Simulation summary

Within r²SCAN+rVV10, UBi (space group Pm-3m) is found to have a bulk modulus of 75 GPa.

Bi2Sb2Te3 (space group R-3m) was studied in r²SCAN+rVV10, where its bulk modulus equals 35 GPa.

the Ru-Rh-In compound RuRh4In5 (space group P4/mmm) was studied in r2SCAN, where its bulk modulus equals 174 GPa.

Within r2SCAN, Ca4Pt7Ge6 (calcium platinum germanide) (space group Im-3m) is found to have a bulk modulus of 113 GPa.